{"formula": "La4O4S3", "sg": "Amm2, #38", "xc": "r²SCAN", "remark": "signs depend on the cell's orientation", "piezoelectric charge constant (d15) [pC/N]": 30.0, "piezoelectric charge constant (d24) [pC/N]": -2.6, "piezoelectric charge constant (d31) [pC/N]": 0.7, "piezoelectric charge constant (d32) [pC/N]": -0.7, "piezoelectric charge constant (d33) [pC/N]": 0.0}
{"formula": "ScSi3", "sg": "Cmcm", "xc": "r²SCAN", "critical temperature Tc (Coulomb pseudopotential μ* = 0.10) [K]": 2.6, "critical temperature Tc (Coulomb pseudopotential μ* = 0.16) [K]": 0.67}
{"formula": "Zr2Pd2InBi", "sg": "I-42d", "case": "at 300 K", "xc": "r²SCAN", "median mean free path of heat carriers [nm]": 100, "median group velocity of heat-carrying phonons [km s⁻¹]": 2.3, "median heat-carrier lifetime [ps]": 34}
{"formula": "alpha-Rh2O3", "xc": "r²SCAN", "mean atomic volume [Å^3/atom]": 10.6}
{"formula": "Dy(OH)2Cl", "sg": "P21/m", "xc": "r2SCAN and r2SCAN+rVV10", "low-frequency dielectric constant": 9.8}
{"formula": "CaZnOSe", "sg": "P63mc", "case": "electrons", "xc": "HSE06+SOC", "Seebeck coefficient α for a doping density of 1e+18/cm³ at 600 K [μV/K]": -395, "Seebeck coefficient α for a doping density of 1e+19/cm³ at 600 K [μV/K]": -206, "Seebeck coefficient α for a doping density of 1e+20/cm³ at 600 K [μV/K]": -68}
{"formula": "Rb2Pt(IO3)6", "sg": "R-3, #148", "xc": "r²SCAN", "√⟨u_c²⟩ of Rb at 298 K [Å]": 0.134, "rms thermal displacement of Rb atoms normal to the c axis at 298 K [Å]": 0.126, "√⟨u_c²⟩ of Pt at 298 K [Å]": 0.090, "rms thermal displacement of Pt atoms normal to the c axis at 298 K [Å]": 0.078, "√⟨u_c²⟩ of I at 298 K [Å]": 0.099, "rms thermal displacement of I atoms normal to the c axis at 298 K [Å]": 0.092}
{"formula": "sanguite (KCuCl3)", "sg": "P2_1/c, #14", "xc": "r2SCAN+rVV10", "Cl rms displacement from equilibrium along a, ⟨u_a²⟩^(1/2), at 298 K [Å]": 0.171, "rms displacement of Cl along the b axis at 298 K [Å]": 0.154, "√⟨u_c²⟩ of Cl at 298 K [Å]": 0.139}
{"formula": "Ba2Cd2O2TeSe", "sg": "P3m1, #156", "xc": "r2SCAN+rVV10", "remark": "without LO-TO splitting", "maximum zone-center phonon frequency (no LO-TO splitting) [cm-1]": 510}
{"formula": "La3AuGeSe7", "sg": "P6_3, #173", "case": "at 600 K", "xc": "r2SCAN+rVV10", "3rd-order/2nd-order force ratio in percent for thermal displacements with classical statistics": 27, "100 × τ_4ph⁻¹/τ_total⁻¹ for heat-carrying modes": 10, "percentage contribution of tunneling to thermal conductivity": 25}
{"formula": "Pb2ZrTiO6", "sg": "P4mm, #99", "xc": "r²SCAN", "remark": "signs depend on the cell's orientation", "linear electrooptic coefficient r51 (electronic only) [pm/V]": 1.38, "linear electrooptic coefficient r13 (electronic only) [pm/V]": 1.30, "linear electrooptic coefficient r33 (electronic only) [pm/V]": -0.06}
{"formula": "Sr2InTaO6", "sg": "P2_1/c, #14", "xc": "r²SCAN", "centroid of the Sr-projected phonon DOS [cm-1]": 131, "centroid of the In-projected phonon DOS [cm-1]": 189, "centroid of the Ta-projected phonon DOS [cm-1]": 184, "centroid of the O-projected phonon DOS [cm-1]": 403}
{"formula": "Ca2RuH6", "sg": "Fm-3m, #225", "xc": "r²SCAN", "first-neighbor distance r(Ru–H) [Å]": 1.70, "first-neighbor distance r(Ca–H) [Å]": 2.54}
{"formula": "Pd8In2Se", "sg": "P4/mmm, #123", "xc": "r²SCAN", "√⟨u_c²⟩ of Pd at 298 K [Å]": 0.085, "rms thermal displacement of Pd atoms normal to the c axis at 298 K [Å]": 0.084, "√⟨u_c²⟩ of In at 298 K [Å]": 0.080, "rms thermal displacement of In atoms normal to the c axis at 298 K [Å]": 0.081, "√⟨u_c²⟩ of Se at 298 K [Å]": 0.077, "rms thermal displacement of Se atoms normal to the c axis at 298 K [Å]": 0.081}
{"formula": "Cu2C3S3", "sg": "P-1", "case": "electrons", "xc": "r2SCAN+SOC", "remark": "The undoped crystal's own electrons and holes change the coefficient by 10 μV/K or more up to 10²¹ per cm³ at 300 K, up to 10²¹ at 600 K and up to 10²¹ at 900 K, and the second set's often at heavier doping and lower temperature too. Those values hang on the overlap, and on giving electrons and holes the same relaxation time. r2SCAN can close a real gap. HSE06 gives these bands no gap", "Seebeck coefficient α for a doping density of 1e+18/cm³ at 900 K [μV/K]": -35, "Seebeck coefficient α for a doping density of 1e+19/cm³ at 900 K [μV/K]": -36, "Seebeck coefficient α for a doping density of 1e+20/cm³ at 900 K [μV/K]": -36, "Seebeck coefficient α for a doping density of 1e+21/cm³ at 900 K [μV/K]": -37}
{"formula": "δ-CsPbI3", "sg": "Pnma, #62", "xc": "r2SCAN+rVV10", "root-mean-square displacement of Cs along one axis at 0 K [Å]": 0.053, "root-mean-square displacement of Pb along one axis at 0 K [Å]": 0.043, "root-mean-square displacement of I along one axis at 0 K [Å]": 0.050}
{"formula": "BiMgO3", "sg": "R3, #146", "xc": "r²SCAN", "frequency of the strongest Raman-active phonon [cm-1]": 602, "Raman peak area percent (strongest line)": 37, "scattering efficiency of the strongest Raman line [×10⁻⁹ per cm per sr]": 1600, "summed Raman efficiency ΣS_i (all peaks) [×10⁻⁹ per cm per sr]": 4400, "average high-frequency dielectric constant ε∞": 5.08}
{"formula": "CsPt2Se3", "sg": "R-3m", "case": "holes", "xc": "r2SCAN+SOC", "remark": "The undoped crystal's own electrons and holes change the coefficient by 10 μV/K or more up to 10¹⁹ per cm³ at 900 K, and the second set's often at heavier doping and lower temperature too. Those values, of which some even have their sign reversed, hang on the gap, and on giving electrons and holes the same relaxation time. r2SCAN usually makes a gap too narrow. HSE06 gives these bands a gap of 1.59 eV", "Seebeck coefficient α for a doping density of 1e+18/cm³ at room temperature [μV/K]": 640, "Seebeck coefficient α for a doping density of 1e+19/cm³ at room temperature [μV/K]": 442, "Seebeck coefficient α for a doping density of 1e+20/cm³ at room temperature [μV/K]": 249, "Seebeck coefficient α for a doping density of 1e+21/cm³ at room temperature [μV/K]": 87}
{"formula": "InAsSe3", "sg": "Cmc2_1, #36", "xc": "r2SCAN+SOC", "remark": "The undoped crystal's own electrons and holes change the coefficient by 10 μV/K or more up to 10¹⁸ per cm³ at 900 K, and the second set's often at heavier doping and lower temperature too. Those values hang on the gap, and on giving electrons and holes the same relaxation time. r2SCAN usually makes a gap too narrow. HSE06 gives these bands a gap of 1.12 eV", "intrinsic carrier conc. (T = 600 K) [per cm³]": 8.4e+15, "intrinsic carrier conc. (T = 900 K) [per cm³]": 3.9e+17}
{"formula": "LiCaN", "sg": "Pnma", "case": "at 600 K", "xc": "r²SCAN", "median mean free path of heat carriers [nm]": 9.6, "median group velocity of heat-carrying phonons [km s⁻¹]": 3.9, "median heat-carrier lifetime [ps]": 2.2}
{"formula": "W3MoSe2S6", "sg": "P3m1, #156", "case": "at 300 K", "xc": "r2SCAN+rVV10", "wavenumber below which modes carry 50% of the heat in a polycrystal with 100 nm grains [cm-1]": 109, "wavenumber below which modes carry 90% of the heat in a polycrystal with 100 nm grains [cm-1]": 162}
{"formula": "GeSbTe3", "sg": "R3m, #160", "xc": "r²SCAN", "temperature coefficient of resistivity at room temperature [% per K]": 0.34, "ρ(77 K) [μΩ cm]": 12, "electrical resistivity ρ at room temperature of a 8 nm wire oriented along the most favourable of the three axes [μΩ cm]": 63, "current-weighted electron mean free path at room temperature [nm]": 4.8, "Drude scattering time τ at room temperature [fs]": 7.2, "carrier thermal conductivity at room temperature according to the Wiedemann–Franz law [W/m-K]": 14}
{"formula": "RhPO4", "sg": "Imma, #74", "xc": "r²SCAN", "specific heat capacity at constant volume cV (T = 298 K) [J/(g K)]": 0.480}
{"formula": "wurtz-stannite Li2CdSnS4", "xc": "r²SCAN", "first-neighbor distance r(Sn–S) [Å]": 2.40, "first-neighbor distance r(Li–S) [Å]": 2.42, "first-neighbor distance r(Cd–S) [Å]": 2.54}